Within HISS, fluorine incorporated in place of oxygen in an amorphous In-Zn-O network (In-to-Zn ratio of 1 to 5) (oxygen position formerly bound to zinc at 1.90, 1.91 and 1.92 Å and indium at 2.30 Å, Fermi level at the bottom of the conduction band, relative to half a molecule each of F₂ and O₂) (remark: a learned potential made the glass; not checked against measurements; one site in one model; may include the glass's own relaxation) is found to have a formation energy (charge +1) of -0.35 eV.
Within RPBE//rev-vdW-DF2, adsorbed CCHCHCHC(C)CHC on Ru(0001) with preadsorbed O at 3.9 atoms/nm² (simulation cell of 1.02 nm² in the surface plane) (remark: the same calculation in rev-vdW-DF2 missed its lab check on clean surfaces) is found to have a formation energy (against CH4(g) and H2(g)) of 11.06 eV and a change in adsorption energy from the clean surface (positive if weaker) of 1.01 eV.